Calculated properties

Calculations on trigonal WNbSeTe3 (P3m1) with HSE06 yield a theoretical band-gap energy of 0.00 eV.